ordered Ga0.75Al0.25P [No. 215], Co dopant on a Ga site (Co(Ga)), alloy with ordered site occupancies
functional: r²SCAN with HSE06 band edges
remark: such peaks were too low in GaN; this method missed its lab check on levels
peak emission energy Eem for electron capture at charge 0 (if radiative): 1.42 eV

ordered In0.25Al0.75As [No. 215], Pt dopant on an In site (Pt(In)), alloy with ordered site occupancies
functional: r²SCAN with HSE06 band edges
remark: such peaks were too low in GaN
free-to-bound emission peak (radiative hole capture, initial q = -1): 0.98 eV

ordered Ga0.25Al0.75P [No. 215], Zr dopant on an Al site (Zr(Al)), alloy with ordered site occupancies
functional: r²SCAN with HSE06 band edges + a polaron self-interaction correction
remark: such peaks were too low in GaN; this method missed its lab check on levels
free-to-bound emission peak (radiative hole capture, initial q = 0): 1.43 eV

ordered Mg0.25Zn0.75Se [No. 215], Ta interstitial defect (Ta(i)), alloy with ordered site occupancies
functional: r²SCAN with HSE06 band edges
remark: a lower state may be missing; such peaks were too low in GaN
free-to-bound emission peak (radiative hole capture, initial q = +1): 1.29 eV

hafnon (HfSiO4), Se dopant on an O site (Se(O))
functional: r²SCAN with HSE06 band edges
remark: such peaks were too low in GaN
peak emission energy Eem for electron capture at charge +1 (if radiative): 4.18 eV

zinc blende ZnS [No. 216], Cr dopant on a Zn site (Cr(Zn))
functional: r²SCAN with HSE06 band edges
remark: such peaks were too low in GaN; this method missed its lab check on levels
peak emission energy Eem for electron capture at charge +1 (if radiative): 1.76 eV